Q: What does HSE06+D3(BJ)//r2SCAN+rVV10 give for 4-atom Pd cluster on a free-standing MoS₂ monolayer with 1/16 of the top-layer S atoms removed (most stable cluster geometry obtained, surface reaction not included) (remark: the same calculation in r2SCAN+rVV10 missed its lab check; the flat form isn't level)?
A: The binding energy per atom relative to free atoms (positive = bound) is 2.98 eV.